{"compound": "CuAu-type InGaAs₂", "system": "Te-vacancy pair (Te_{As}–V_{Ga}), atomically ordered alloy, global-minimum geometry for each charge state q", "method": "HSE06 hybrid DFT", "remark": "not checked against measurements", "lowest principal value of the elastic dipole (positive if it expands the crystal) (charge -1, Fermi level at the valence band top) [eV]": -3.2, "middle principal value of the elastic dipole (positive if it expands the crystal) (charge -1, Fermi level at the valence band top) [eV]": 0.2, "highest principal value of the elastic dipole (positive if it expands the crystal) (charge -1, Fermi level at the valence band top) [eV]": 0.8}
{"compound": "quartz (SiO₂)", "space_group": "P3₂21, No. 154", "system": "S-S pair (S_{O}–S_{O}), ground-state structure at each charge state q", "method": "r2SCAN meta-GGA", "remark": "the supercell may bias an open shell's anisotropy; not checked against measurements", "lowest principal value of the elastic dipole (positive if it expands the crystal) (charge +1, Fermi level at the valence band top) [eV]": 1.4, "middle principal value of the elastic dipole (positive if it expands the crystal) (charge +1, Fermi level at the valence band top) [eV]": 4.3, "highest principal value of the elastic dipole (positive if it expands the crystal) (charge +1, Fermi level at the valence band top) [eV]": 15.4}
{"compound": "zircon (ZrSiO₄)", "system": "P-Y pair (P_{Si}–Y_{Zr}), ground-state structure at each charge state q", "method": "DD-r2SCAN", "remark": "the supercell may bias an open shell's anisotropy; not checked against measurements", "lowest principal value of the elastic dipole (positive if it expands the crystal) (charge +1, Fermi level at the valence band top) [eV]": 5.8, "middle principal value of the elastic dipole (positive if it expands the crystal) (charge +1, Fermi level at the valence band top) [eV]": 10.2, "highest principal value of the elastic dipole (positive if it expands the crystal) (charge +1, Fermi level at the valence band top) [eV]": 15.9}
{"compound": "cubic In₂O₃", "system": "Al-Mo pair (Al_{In}–Mo_{In}), ground-state structure at each charge state q", "method": "HSE06 hybrid DFT", "remark": "the supercell may bias an open shell's anisotropy; not checked against measurements", "lowest principal value of the elastic dipole (positive if it expands the crystal) (charge +2, Fermi level at the valence band top) [eV]": -16.6, "middle principal value of the elastic dipole (positive if it expands the crystal) (charge +2, Fermi level at the valence band top) [eV]": -11.7, "highest principal value of the elastic dipole (positive if it expands the crystal) (charge +2, Fermi level at the valence band top) [eV]": -10.2}
{"compound": "c-BN", "system": "interstitial Hf atom (Hfᵢ), ground-state configuration along the migration path", "method": "r2SCAN meta-GGA", "remark": "not checked against measurements", "lowest principal value of the elastic dipole (positive if it expands the crystal) (charge +4, Fermi level at the valence band top) [eV]": 59.4, "middle principal value of the elastic dipole (positive if it expands the crystal) (charge +4, Fermi level at the valence band top) [eV]": 61.5, "highest principal value of the elastic dipole (positive if it expands the crystal) (charge +4, Fermi level at the valence band top) [eV]": 61.5}
{"compound": "HfO2", "space_group": "Pca21", "system": "La on Hf's site next to N on O's site, in its lowest form at each charge", "method": "r2SCAN meta-GGA", "remark": "not checked against measurements", "lowest principal value of the elastic dipole (positive if it expands the crystal) (charge +2, Fermi level at the valence band top) [eV]": 15.1, "middle principal value of the elastic dipole (positive if it expands the crystal) (charge +2, Fermi level at the valence band top) [eV]": 21.6, "highest principal value of the elastic dipole (positive if it expands the crystal) (charge +2, Fermi level at the valence band top) [eV]": 28.6}
{"compound": "zircon-type HfSiO₄", "system": "Al-B pair (Al_{Si}–B_{Si}), ground-state structure at each charge state q", "method": "HSEsol", "remark": "not checked against measurements", "lowest principal value of the elastic dipole (positive if it expands the crystal) (charge 0) [eV]": -2.6, "middle principal value of the elastic dipole (positive if it expands the crystal) (charge 0) [eV]": 8.9, "highest principal value of the elastic dipole (positive if it expands the crystal) (charge 0) [eV]": 10.0}
{"compound": "α-Al₂O₃", "space_group": "R3̄c, No. 167", "system": "C-Ga pair (C_{Al}–Ga_{Al}), ground-state structure at each charge state q", "method": "HSE06 hybrid DFT", "remark": "the supercell may bias an open shell's anisotropy; not checked against measurements", "lowest principal value of the elastic dipole (positive if it expands the crystal) (charge +2, Fermi level at the valence band top) [eV]": 0.2, "middle principal value of the elastic dipole (positive if it expands the crystal) (charge +2, Fermi level at the valence band top) [eV]": 2.4, "highest principal value of the elastic dipole (positive if it expands the crystal) (charge +2, Fermi level at the valence band top) [eV]": 27.2}
{"compound": "diamond cubic Si", "space_group": "Fd-3m", "system": "S on Si's site next to a vacancy of Si, in its lowest form at each charge", "method": "r2SCAN meta-GGA", "remark": "the spin is unsure", "lowest principal value of the elastic dipole (positive if it expands the crystal) (charge 0) [eV]": -28.4, "middle principal value of the elastic dipole (positive if it expands the crystal) (charge 0) [eV]": -9.4, "highest principal value of the elastic dipole (positive if it expands the crystal) (charge 0) [eV]": -1.7}
{"compound": "Hf1 O4 Zr1", "space_group": "Pc, No. 7", "system": "Sr-vacancy pair (Sr_{Hf}–V_{O}), atomically ordered alloy, global-minimum geometry for each charge state q", "method": "DD-r2SCAN", "remark": "not checked against measurements", "lowest principal value of the elastic dipole (positive if it expands the crystal) (charge 0) [eV]": 9.7, "middle principal value of the elastic dipole (positive if it expands the crystal) (charge 0) [eV]": 11.9, "highest principal value of the elastic dipole (positive if it expands the crystal) (charge 0) [eV]": 16.6}
{"compound": "4H-SiC", "system": "C-Mg pair (C_{Si}–Mg_{Si}), ground-state structure at each charge state q", "method": "r2SCAN meta-GGA", "remark": "not checked against measurements", "lowest principal value of the elastic dipole (positive if it expands the crystal) (charge -1, Fermi level at the valence band top) [eV]": -7.1, "middle principal value of the elastic dipole (positive if it expands the crystal) (charge -1, Fermi level at the valence band top) [eV]": -2.2, "highest principal value of the elastic dipole (positive if it expands the crystal) (charge -1, Fermi level at the valence band top) [eV]": -0.5}
{"compound": "Ga1 N1", "system": "As-Cd pair (As_{N}–Cd_{Ga}), ground-state structure at each charge state q", "method": "DD-r2SCAN", "remark": "not checked against measurements", "lowest principal value of the elastic dipole (positive if it expands the crystal) (charge +1, Fermi level at the valence band top) [eV]": 16.1, "middle principal value of the elastic dipole (positive if it expands the crystal) (charge +1, Fermi level at the valence band top) [eV]": 36.7, "highest principal value of the elastic dipole (positive if it expands the crystal) (charge +1, Fermi level at the valence band top) [eV]": 38.1}
{"compound": "Ge", "system": "Sb-F pair (Sb_{Ge}–Fᵢ), ground-state structure at each charge state q", "method": "DD-r2SCAN", "lowest principal value of the elastic dipole (positive if it expands the crystal) (charge 0) [eV]": 7.7, "middle principal value of the elastic dipole (positive if it expands the crystal) (charge 0) [eV]": 8.0, "highest principal value of the elastic dipole (positive if it expands the crystal) (charge 0) [eV]": 8.0}
{"compound": "Ga1 P1", "system": "S-vacancy pair (S_{P}–V_{Ga}), ground-state structure at each charge state q", "method": "DD-r2SCAN", "remark": "not checked against measurements", "lowest principal value of the elastic dipole (positive if it expands the crystal) (charge -2, Fermi level at the valence band top) [eV]": -6.4, "middle principal value of the elastic dipole (positive if it expands the crystal) (charge -2, Fermi level at the valence band top) [eV]": -6.4, "highest principal value of the elastic dipole (positive if it expands the crystal) (charge -2, Fermi level at the valence band top) [eV]": -5.8}
{"compound": "cubic BAs", "space_group": "F4̄3m, No. 216", "system": "As-Si pair (As_{B}–Si_{B}), ground-state structure at each charge state q", "method": "DD-r2SCAN", "remark": "not checked against measurements", "lowest principal value of the elastic dipole (positive if it expands the crystal) (charge 0) [eV]": 20.1, "middle principal value of the elastic dipole (positive if it expands the crystal) (charge 0) [eV]": 29.0, "highest principal value of the elastic dipole (positive if it expands the crystal) (charge 0) [eV]": 33.5}
{"compound": "rutile GeO2", "space_group": "P42/mnm", "system": "Nb on Ge's site, in its lowest form at each charge", "method": "r2SCAN meta-GGA", "remark": "not checked against measurements", "lowest principal value of the elastic dipole (positive if it expands the crystal) (charge +1, Fermi level at the valence band top) [eV]": 10.0, "middle principal value of the elastic dipole (positive if it expands the crystal) (charge +1, Fermi level at the valence band top) [eV]": 11.2, "highest principal value of the elastic dipole (positive if it expands the crystal) (charge +1, Fermi level at the valence band top) [eV]": 14.9}
{"compound": "sinoite (Si₂N₂O)", "system": "Al-O pair (Al_{Si}–O_{N}), ground-state structure at each charge state q", "method": "DD-r2SCAN", "remark": "the supercell may bias an open shell's anisotropy; not checked against measurements", "lowest principal value of the elastic dipole (positive if it expands the crystal) (charge +1, Fermi level at the valence band top) [eV]": -1.4, "middle principal value of the elastic dipole (positive if it expands the crystal) (charge +1, Fermi level at the valence band top) [eV]": 0.7, "highest principal value of the elastic dipole (positive if it expands the crystal) (charge +1, Fermi level at the valence band top) [eV]": 4.0}
{"compound": "hexagonal La₂O₃", "system": "Sr-Zr pair (Sr_{La}–Zr_{La}), ground-state structure at each charge state q", "method": "r2SCAN meta-GGA", "remark": "not checked against measurements", "lowest principal value of the elastic dipole (positive if it expands the crystal) (charge 0) [eV]": -8.7, "middle principal value of the elastic dipole (positive if it expands the crystal) (charge 0) [eV]": -4.9, "highest principal value of the elastic dipole (positive if it expands the crystal) (charge 0) [eV]": -3.0}
{"compound": "rock-salt TaC", "space_group": "Fm3̄m, No. 225", "system": "Nb-vacancy pair (Nb_{Ta}–V_{Ta}), ground-state configuration along the migration path", "method": "r2SCAN meta-GGA", "remark": "a rival form or path lies close; not checked against measurements", "lowest principal value of the elastic dipole (positive if it expands the crystal) [eV]": -4.6, "middle principal value of the elastic dipole (positive if it expands the crystal) [eV]": -4.0, "highest principal value of the elastic dipole (positive if it expands the crystal) [eV]": -4.0}
{"compound": "zinc-blende SiGe", "system": "Au on the Si site (Au_{Si}), atomically ordered alloy, global-minimum geometry for each charge state q", "method": "r2SCAN meta-GGA", "remark": "the spin is unsure; not checked against measurements", "lowest principal value of the elastic dipole (positive if it expands the crystal) (charge +1, Fermi level at the valence band top) [eV]": -1.4, "middle principal value of the elastic dipole (positive if it expands the crystal) (charge +1, Fermi level at the valence band top) [eV]": -1.4, "highest principal value of the elastic dipole (positive if it expands the crystal) (charge +1, Fermi level at the valence band top) [eV]": 11.3}
{"compound": "Al1 N1", "system": "Sc-Ti pair (Sc_{Al}–Ti_{Al}), ground-state structure at each charge state q", "method": "DD-r2SCAN", "remark": "not checked against measurements", "lowest principal value of the elastic dipole (positive if it expands the crystal) (charge -1, Fermi level at the valence band top) [eV]": 3.6, "middle principal value of the elastic dipole (positive if it expands the crystal) (charge -1, Fermi level at the valence band top) [eV]": 28.0, "highest principal value of the elastic dipole (positive if it expands the crystal) (charge -1, Fermi level at the valence band top) [eV]": 28.7}
{"compound": "Mg1 O1", "system": "B-Li pair (B_{Mg}–Li_{Mg}), ground-state structure at each charge state q", "method": "HSE06 hybrid DFT", "remark": "the supercell may bias an open shell's anisotropy; not checked against measurements", "lowest principal value of the elastic dipole (positive if it expands the crystal) (charge +1, Fermi level at the valence band top) [eV]": -1.1, "middle principal value of the elastic dipole (positive if it expands the crystal) (charge +1, Fermi level at the valence band top) [eV]": -0.3, "highest principal value of the elastic dipole (positive if it expands the crystal) (charge +1, Fermi level at the valence band top) [eV]": 7.2}
{"compound": "As1 Ga1", "system": "Ni on the Ga site (Ni_{Ga}), ground-state structure at each charge state q", "method": "r2SCAN meta-GGA", "lowest principal value of the elastic dipole (positive if it expands the crystal) (charge -1, Fermi level at the valence band top) [eV]": -4.4, "middle principal value of the elastic dipole (positive if it expands the crystal) (charge -1, Fermi level at the valence band top) [eV]": -4.4, "highest principal value of the elastic dipole (positive if it expands the crystal) (charge -1, Fermi level at the valence band top) [eV]": 0.4}
{"compound": "beta-Ga2O3", "space_group": "C2/m", "system": "N on O's site next to Zr on Ga's site, in its lowest form at each charge", "method": "DD-r2SCAN", "remark": "not checked against measurements", "lowest principal value of the elastic dipole (positive if it expands the crystal) (charge 0) [eV]": 12.3, "middle principal value of the elastic dipole (positive if it expands the crystal) (charge 0) [eV]": 13.4, "highest principal value of the elastic dipole (positive if it expands the crystal) (charge 0) [eV]": 15.6}